When InTe3 (space group R3m, #160) is calculated with PET-MAD-S 1.6 (machine-learned potential), the volume is 32 Å³/atom.
We ran DFT (PBE) on TiRuV4W2O20 (space group Pm, #6) (+2.4% uniaxial deformation along [001]) and found that its energy relative to the unstrained cell is 2.697 meV/atom and its uniaxial stress, positive in tension is 2.333 GPa.
We ran DFT (PBEsol) on Mg4GaSb (space group R-3m, #166) and found that its volume is 24 Å³/atom.
We ran DFT (PBE) on NiAgCu2In2 (space group P-6m2, #187) (under an applied pressure of 4.5 GPa) and found that its lattice constant a is 4.475 Å, its lattice constant c is 5.410 Å, its density is 9.261 g/cm³, its mean distance to the nearest neighbour is 2.583 Å, its shortest distance from Cu to its first shell of neighbours is 2.582 Å and its longest distance from Cu to its first shell of neighbours is 2.945 Å.
When Ga2AlSb3 (space group P3m1, #156) (biaxially strained by -1% in the (10-10) plane) is calculated with PET-MAD-S 1.6 (machine-learned potential), the lowest optical phonon at the zone centre (negative if imaginary) is 29.12 cm⁻¹.
When I-AuBr (biaxially strained by +1% in the (110) plane) is calculated with HSE06@PBE, the calculated smallest direct gap is 2.351 eV.
When PtCuAl3 (space group I4mm) is calculated with PET-OMat-S (machine-learned potential), the volume is 15 Å³/atom.
When Ge2SiN4 (space group P21/m) (+2.4% biaxial strain in the (001) plane) is calculated with DFT-LDA, the mean electron mass is 0.34 m_e.